Formula, Space group, Case, Functional, Result
beta-bismuth tantalate, -, "Ge_Bi (site 2 of 2), site fraction 1/4", DFT (PBEsol), net spin moment of the cell 1 μB; largest spin moment on one atom 0.199 μB
Sc₂FeAl₄Ge₂, "I4/mmm, no. 139", -, TM, volume 16.7 Å³ per atom